Task: estimate the r2SCAN result for Hf3As2 [Pnma].
Answer: principal plasma energy ratio ħω_p,mid/ħω_p,max 0.81, α_sol (flat surface) 48 %, luminous transmittance in daylight (200 nm film) 0.00 %, −ε′/ε″ (555 nm) 0.00, optical reflectivity at a wavelength of 555 nm 48 % and polarised reflectance contrast ΔR at 555 nm 9 points

Q: What does r2SCAN+rVV10 give for La4SnBi2 [I-42d, tetragonal]?
A: The principal plasma energy ratio ħω_p,mid/ħω_p,max is 1, the α_sol (flat surface) is 57 %, the luminous transmittance in daylight (200 nm film) is 0.00 %, the −ε′/ε″ (555 nm) is 0.00, the optical reflectivity at a wavelength of 555 nm is 38 % and the polarised reflectance contrast ΔR at 555 nm is 3 points.

Q: What does r2SCAN give for Ti5VC3 [C2/m, monoclinic]?
A: The principal plasma energy ratio ħω_p,mid/ħω_p,max is 0.85, the α_sol (flat surface) is 47 %, the luminous transmittance in daylight (10 nm film) is 29 %, the −ε′/ε″ (633 nm) is 0.00, the optical reflectivity at a wavelength of 633 nm is 50 % and the polarised reflectance contrast ΔR at 633 nm is 7 points.

Q: What does r2SCAN give for A15 Nb3Ga [Pm-3n]?
A: The principal plasma energy ratio ħω_p,mid/ħω_p,max is 1, the α_sol (flat surface) is 37 %, the luminous transmittance in daylight (10 nm film) is 18 %, the −ε′/ε″ (633 nm) is 0.0228, the optical reflectivity at a wavelength of 633 nm is 61 % and the polarised reflectance contrast ΔR at 633 nm is 0 points.

Q: What does r2SCAN give for β-Mn-type Mo3Co2N?
A: The principal plasma energy ratio ħω_p,mid/ħω_p,max is 1, the α_sol (flat surface) is 36 %, the luminous transmittance in daylight (200 nm film) is 0.00 %, the −ε′/ε″ (555 nm) is 0.09, the optical reflectivity at a wavelength of 555 nm is 63 % and the polarised reflectance contrast ΔR at 555 nm is 0 points.

Q: What does r2SCAN give for Sc6RhTe2 [P-62m, hexagonal]?
A: The principal plasma energy ratio ħω_p,mid/ħω_p,max is 0.54, the α_sol (flat surface) is 48 %, the luminous transmittance in daylight (200 nm film) is 0.00 %, the −ε′/ε″ (555 nm) is 0.00, the optical reflectivity at a wavelength of 555 nm is 42 % and the polarised reflectance contrast ΔR at 555 nm is 1 points.

Q: What does r2SCAN+rVV10 give for Bi3PTe2 [C2/c, monoclinic]?
A: The principal plasma energy ratio ħω_p,mid/ħω_p,max is 0.67, the α_sol (flat surface) is 22 %, the luminous transmittance in daylight (200 nm film) is 0.00 %, the −ε′/ε″ (555 nm) is 1.36, the optical reflectivity at a wavelength of 555 nm is 81 % and the polarised reflectance contrast ΔR at 555 nm is 5 points.

Task: estimate the r2SCAN+rVV10 result for MoRuBe [Ima2].
Answer: principal plasma energy ratio ħω_p,mid/ħω_p,max 0.51, α_sol (flat surface) 38 %, luminous transmittance in daylight (10 nm film) 12 %, −ε′/ε″ (633 nm) 0.00, optical reflectivity at a wavelength of 633 nm 61 % and polarised reflectance contrast ΔR at 633 nm 3 points

Task: estimate the r2SCAN result for Ca2LaCu6 [Imma, orthorhombic].
Answer: principal plasma energy ratio ħω_p,mid/ħω_p,max 0.98, α_sol (flat surface) 35 %, luminous transmittance in daylight (200 nm film) 0.00 %, −ε′/ε″ (555 nm) 0.50, optical reflectivity at a wavelength of 555 nm 58 % and polarised reflectance contrast ΔR at 555 nm 11 points

Q: What does r2SCAN give for Mn5Ge [Cmmm, orthorhombic]?
A: The principal plasma energy ratio ħω_p,mid/ħω_p,max is 0.95, the α_sol (flat surface) is 45 %, the luminous transmittance in daylight (10 nm film) is 25.1 %, the −ε′/ε″ (555 nm) is 0.00, the optical reflectivity at a wavelength of 555 nm is 49 % and the polarised reflectance contrast ΔR at 555 nm is 4 points.

Task: estimate the r2SCAN result for Co3Ni [P63/mmc].
Answer: principal plasma energy ratio ħω_p,mid/ħω_p,max 0.95, α_sol (flat surface) 31 %, luminous transmittance in daylight (10 nm film) 12 %, −ε′/ε″ (633 nm) 0.34, optical reflectivity at a wavelength of 633 nm 70 % and polarised reflectance contrast ΔR at 633 nm 0 points

Task: estimate the r2SCAN+rVV10 result for ScTaGe [P4/nmm, tetragonal].
Answer: principal plasma energy ratio ħω_p,mid/ħω_p,max 1, α_sol (flat surface) 48 %, luminous transmittance in daylight (10 nm film) 23 %, −ε′/ε″ (633 nm) 0.00, optical reflectivity at a wavelength of 633 nm 53 % and polarised reflectance contrast ΔR at 633 nm 6 points

Q: What does r2SCAN give for BiIrO4 [P2_1/c, monoclinic]?
A: The principal plasma energy ratio ħω_p,mid/ħω_p,max is 0.68, the α_sol (flat surface) is 62 %, the luminous transmittance in daylight (10 nm film) is 71 %, the −ε′/ε″ (633 nm) is 0.00, the optical reflectivity at a wavelength of 633 nm is 18 % and the polarised reflectance contrast ΔR at 633 nm is 9 points.

Task: estimate the r2SCAN result for Rb2PtSb [Cmcm, orthorhombic].
Answer: principal plasma energy ratio ħω_p,mid/ħω_p,max 0.33, α_sol (flat surface) 72 %, luminous transmittance in daylight (10 nm film) 57 %, −ε′/ε″ (633 nm) 0.00, optical reflectivity at a wavelength of 633 nm 22 % and polarised reflectance contrast ΔR at 633 nm 15 points

Task: estimate the r2SCAN result for Sc6Se5S [C2/m, monoclinic] (remark: only rough, in a semimetal).
Answer: principal plasma energy ratio ħω_p,mid/ħω_p,max 0.70

Q: What does r2SCAN give for TaAlB [Cmcm]?
A: The principal plasma energy ratio ħω_p,mid/ħω_p,max is 0.92, the α_sol (flat surface) is 49 %, the luminous transmittance in daylight (200 nm film) is 0.00 %, the −ε′/ε″ (555 nm) is 0.00, the optical reflectivity at a wavelength of 555 nm is 42 % and the polarised reflectance contrast ΔR at 555 nm is 11 points.

Task: estimate the r2SCAN result for BaCuBi [P6_3/mmc, hexagonal] (remark: only rough, in a semimetal).
Answer: principal plasma energy ratio ħω_p,mid/ħω_p,max 1

Q: What does r2SCAN give for HfTi2Sn [Cmcm, orthorhombic]?
A: The principal plasma energy ratio ħω_p,mid/ħω_p,max is 0.89, the α_sol (flat surface) is 46 %, the luminous transmittance in daylight (200 nm film) is 0.00 %, the −ε′/ε″ (555 nm) is 0.00, the optical reflectivity at a wavelength of 555 nm is 51 % and the polarised reflectance contrast ΔR at 555 nm is 4 points.

Q: What does r2SCAN give for Ba3Ti3O8 [C2/m, monoclinic]?
A: The principal plasma energy ratio ħω_p,mid/ħω_p,max is 0.83, the α_sol (flat surface) is 80 %, the luminous transmittance in daylight (10 nm film) is 79 %, the −ε′/ε″ (633 nm) is 0.00, the optical reflectivity at a wavelength of 633 nm is 15 % and the polarised reflectance contrast ΔR at 633 nm is 17 points.

Q: What does r2SCAN give for Ca4Au5Ge3 [Cm]?
A: The principal plasma energy ratio ħω_p,mid/ħω_p,max is 0.56, the α_sol (flat surface) is 46 %, the luminous transmittance in daylight (10 nm film) is 28 %, the −ε′/ε″ (633 nm) is 0.11, the optical reflectivity at a wavelength of 633 nm is 53 % and the polarised reflectance contrast ΔR at 633 nm is 16 points.

Q: What does r2SCAN give for ThCo2Ga3 [P6/mmm, hexagonal]?
A: The principal plasma energy ratio ħω_p,mid/ħω_p,max is 0.93, the α_sol (flat surface) is 41 %, the luminous transmittance in daylight (200 nm film) is 0.00 %, the −ε′/ε″ (555 nm) is 0.01, the optical reflectivity at a wavelength of 555 nm is 51 % and the polarised reflectance contrast ΔR at 555 nm is 7 points.

Task: estimate the r2SCAN result for Ca2MgPd2 [Immm, orthorhombic].
Answer: principal plasma energy ratio ħω_p,mid/ħω_p,max 0.95, α_sol (flat surface) 35 %, luminous transmittance in daylight (10 nm film) 47 %, −ε′/ε″ (633 nm) 0.86, optical reflectivity at a wavelength of 633 nm 65 % and polarised reflectance contrast ΔR at 633 nm 21 points

Task: estimate the r2SCAN result for La3Sn7 [Cmmm, orthorhombic].
Answer: principal plasma energy ratio ħω_p,mid/ħω_p,max 0.88, α_sol (flat surface) 34 %, luminous transmittance in daylight (10 nm film) 22 %, −ε′/ε″ (633 nm) 0.22, optical reflectivity at a wavelength of 633 nm 62 % and polarised reflectance contrast ΔR at 633 nm 5 points

Q: What does r2SCAN give for Y5Ge6 [Cmmm]?
A: The principal plasma energy ratio ħω_p,mid/ħω_p,max is 0.53, the α_sol (flat surface) is 48 %, the luminous transmittance in daylight (10 nm film) is 28.9 %, the −ε′/ε″ (555 nm) is 0.00, the optical reflectivity at a wavelength of 555 nm is 45 % and the polarised reflectance contrast ΔR at 555 nm is 5 points.

Task: estimate the r2SCAN result for Sc3SbSe2 [P-3m1, trigonal].
Answer: principal plasma energy ratio ħω_p,mid/ħω_p,max 1, α_sol (flat surface) 53 %, luminous transmittance in daylight (10 nm film) 51 %, −ε′/ε″ (633 nm) 0.00, optical reflectivity at a wavelength of 633 nm 37 % and polarised reflectance contrast ΔR at 633 nm 4 points

Q: What does r2SCAN give for PdCu5Al2 [P4/mmm, tetragonal]?
A: The principal plasma energy ratio ħω_p,mid/ħω_p,max is 1, the α_sol (flat surface) is 24 %, the luminous transmittance in daylight (200 nm film) is 0.00 %, the −ε′/ε″ (555 nm) is 1.18, the optical reflectivity at a wavelength of 555 nm is 68 % and the polarised reflectance contrast ΔR at 555 nm is 15 points.

Task: estimate the r2SCAN result for LaIr5 [P6/mmm, hexagonal].
Answer: principal plasma energy ratio ħω_p,mid/ħω_p,max 0.72, α_sol (flat surface) 29 %, luminous transmittance in daylight (10 nm film) 19 %, −ε′/ε″ (633 nm) 0.63, optical reflectivity at a wavelength of 633 nm 68 % and polarised reflectance contrast ΔR at 633 nm 19 points

Q: What does r2SCAN+rVV10 give for Li2PdGe [F-43m, cubic]?
A: The principal plasma energy ratio ħω_p,mid/ħω_p,max is 1, the α_sol (flat surface) is 18 %, the luminous transmittance in daylight (10 nm film) is 69 %, the −ε′/ε″ (633 nm) is 5.73, the optical reflectivity at a wavelength of 633 nm is 91 % and the polarised reflectance contrast ΔR at 633 nm is 0 points.

Task: estimate the r2SCAN result for Ta [Im-3m].
Answer: principal plasma energy ratio ħω_p,mid/ħω_p,max 1, α_sol (flat surface) 32 %, luminous transmittance in daylight (10 nm film) 48 %, −ε′/ε″ (633 nm) 0.76, optical reflectivity at a wavelength of 633 nm 56 % and polarised reflectance contrast ΔR at 633 nm 0 points

Q: What does r2SCAN give for Hf4N3 [R3m, rhombohedral]?
A: The principal plasma energy ratio ħω_p,mid/ħω_p,max is 1, the α_sol (flat surface) is 44 %, the luminous transmittance in daylight (200 nm film) is 0.00 %, the −ε′/ε″ (555 nm) is 0.19, the optical reflectivity at a wavelength of 555 nm is 52 % and the polarised reflectance contrast ΔR at 555 nm is 8 points.

Task: estimate the r2SCAN+rVV10 result for bcc Bi.
Answer: principal plasma energy ratio ħω_p,mid/ħω_p,max 1, α_sol (flat surface) 16 %, luminous transmittance in daylight (200 nm film) 0.00 %, −ε′/ε″ (555 nm) 1.35, optical reflectivity at a wavelength of 555 nm 79 % and polarised reflectance contrast ΔR at 555 nm 0 points

Q: What does r2SCAN give for TaGa2 [Cmcm, orthorhombic]?
A: The principal plasma energy ratio ħω_p,mid/ħω_p,max is 0.82, the α_sol (flat surface) is 47 %, the luminous transmittance in daylight (10 nm film) is 23 %, the −ε′/ε″ (633 nm) is 0.00, the optical reflectivity at a wavelength of 633 nm is 47 % and the polarised reflectance contrast ΔR at 633 nm is 16 points.